## 2×1-reconstructed Si(100) slab with both atoms of every dimer singly H-terminated, surface Si atom (bonded to 3 Si, and to C of the adsorbate; level with the adsorbate-free surface's top heavy atom) beside reacted CH2 (turned into CH3 (with H from the slab, on Si)), adsorbate coverage of 0.85 per nm²
HSE06 ΔSCF on r2SCAN+rVV10 geometries results
remark: other products may be lower
Si 2p3/2 core-level binding energy (CLBE, from the surface's pre-adsorption vacuum level, aligned to one measured peak): 104.20 eV
XPS chemical shift of Si 2p3/2 from the substrate component: 0.29 eV

## amorphous WO$_{3}$ slab with a surface OH density of 4.1 per nm², modeling the native oxide on tungsten, reaction O-H* + MoOCl4 → O-MoOCl3* + HCl, in-plane cell area 1.46 nm²
HSE06-D3(BJ)//r2SCAN+rVV10 results
remark: not checked against measurements; one patch of a glass that a learned potential made
energy of the adsorbed products relative to the separated reactants: -0.69 eV
reaction energy between isolated reactants and isolated products: -0.51 eV
desorption energy of the gaseous by-product: 0.19 eV

## amorphous SiO2 of ordinary density, built by bond switching, one Ne atom, at one cell's bottleneck, in a ring of 7 Si and 7 O atoms, centred 2.41 Å from the nearest atom of the undisturbed glass, closest contact Ne to O 2.49 Å
PBE0-D3(BJ) on r2SCAN+rVV10 geometries results
remark: the same calculation in r2SCAN+rVV10 missed its lab check on average over such films; the glass is a bond-switching model
E$_{a}$ for permeation (highest transition state on the easiest route through the glass vs. the free gas): 0.22 eV
overall diffusion barrier along the optimal minimum-energy path (MEP) through the glass, referenced to the lowest-energy site: 0.32 eV

## BHCl$_{2}$(ads) → BHCl(ads) + Cl(ads) on the Ru(0001) surface
optB88-vdW//rev-vdW-DF2 results
remark: not checked against measurements
surface reaction energy ΔE, each adsorbate in its own cell: -0.75 eV